Calculated properties

Cd3 Ge1 In2 O8 [#8] was studied in HSE06@PBE, where its theoretical electronic band gap equals 1.48 eV.
Mg5 O6 Sn1 [#8] was studied in HSE06@PBE, where its theoretical electronic band gap equals 2.71 eV.
D022 NbAl3 (+1.2% uniaxial strain along [001]) was studied in revPBE, where its theoretical electronic band gap equals 0.00 eV. In experiments on unstrained NbAl3 (phase not stated), the band gap is 0 eV (metallic, no gap).
C2 Si1 [#156] was studied in GW (G₀W₀@PBE), where its theoretical electronic band gap equals 2.21 eV.